First-principles data

Calculations on LuPS in P21/m with DFT (r2SCAN) yield a K0 of 89 GPa.
With DFT (r2SCAN), we obtain for GdNbN2 in P63/mmc a K0 of 240 GPa.
Calculations on half-Heusler MgCuSb with DFT (r2SCAN) yield a K0 of 75 GPa.
Calculations on LiIr3 in P63/mmc with DFT (r2SCAN) yield a K0 of 206 GPa.
With DFT (PBE), we obtain for Sc2ZrO4S in P63/mmc a K0 of 162 GPa.
Calculations on Na3BS3 in R32 with DFT (PBE) yield a K0 of 17 GPa.
Calculations on Mg7Bi in Fm-3m with r2SCAN+rVV10 yield a K0 of 42 GPa.
With DFT (r2SCAN), we obtain for NiBeP in Pnma a K0 of 151 GPa.
Calculations on CsU2O6Cl in Cmmm with DFT (r2SCAN) yield a K0 of 29 GPa.
With DFT (r2SCAN), we obtain for RbAuO in I4/mmm a K0 of 31 GPa.
With r2SCAN+rVV10, we obtain for VSi2O2N2 in P-3m1 a K0 of 110 GPa.
Calculations on SnTa2O5Cl2 in I4/mmm with r2SCAN+rVV10 yield a K0 of 56 GPa.